Simulation summary

rev-vdW-DF2 gives atomic O adsorbed on Si-terminated tetragonal MoSi2(112) precovered with 12.1 O per nm² (simulation cell of 1.24 nm² in the surface plane) (remark: the surface itself rearranges; the layer rearranges into a higher form than its reference, and a lower one may exist; the layer has a lower arrangement that the search missed; may include a further rebuilding of the surface) a minimum bond length from adsorbed-species oxygen to surface silicon of 1.67 Å and a minimum bond length from adsorbed-species oxygen to surface molybdenum of 2.46 Å.
r2SCAN+rVV10 gives the H2O/CoSi2(111) adsorption system, bare substrate with Si-Co-Si trilayer termination (molecular adsorption, coverage 0.91 nm⁻²) a min. d(O–Si), adsorbate O to surface Si of 1.99 Å and a largest change in O-H bond length on adsorption of 0.016 Å.
rev-vdW-DF2 predicts that adsorbed MoOCl4 on clean Pnma NiSi(010), with b the shortest cell edge (molecular adsorption, coverage 0.89 nm⁻²) (remark: may include a relaxation of the slab itself; the thin slab distorts; the surface is metastable, as it has a lower form; at best metastable, as a reacted form is lower in r2SCAN+rVV10) has a min. d(O–Si), adsorbate O to surface Si of 1.68 Å.